First-principles data

| Compound | Symmetry | Case | Method | Remark | Result |
|---|---|---|---|---|---|
| CoSiTi | P-62m | [11-20]–[0001] shear strain: +2.25% | r²SCAN | - | D(E) averaged from about 0.2 eV below to about 0.2 eV above E_F 0.656 states/eV per atom; strain-induced change in total energy 2.814 meV per atom; τ 3.136 GPa |
| BiCuSb | I4mm | - | r2SCAN+D3(BJ) | doubtful | D(E) averaged from about 0.2 eV below to about 0.2 eV above E_F 0.393 states/eV per atom; average v_F 10.81 10⁵ m/s |
| AsIr2LaSi | I4mm | - | AM05 | - | D(E) averaged from about 0.2 eV below to about 0.2 eV above E_F 0.366 states/eV per atom |
| AgCo | R-3m | at p = 6 GPa | PBEsol | - | D(E) averaged from about 0.2 eV below to about 0.2 eV above E_F 1.128 states/eV per atom; average v_F 3.209 10⁵ m/s; electron spin polarization in an energy window around E_F -74.34 %; maximum site-projected spin moment 1.707 Bohr magnetons; atomic orbital magnetic moment (most magnetic element) 0.087 Bohr magnetons |
| W3Pt | Pm-3n | - | TPSS | - | D(E) averaged from about 0.2 eV below to about 0.2 eV above E_F 0.892 states/eV per atom |
| B2Ga2Ru3 | Cmmm | +3.6% [001] uniaxial strain | optPBE-vdW | - | D(E) averaged from about 0.2 eV below to about 0.2 eV above E_F 0.547 states/eV per atom |
| NScSnTi | P-3m1 | - | LDA | - | D(E) averaged from about 0.2 eV below to about 0.2 eV above E_F 0.493 states/eV per atom |
| S5TaTeZr2 | Cm | -0.5% (001) biaxial strain | vdW-DF2 | doubtful | D(E) averaged from about 0.2 eV below to about 0.2 eV above E_F 0.438 states/eV per atom |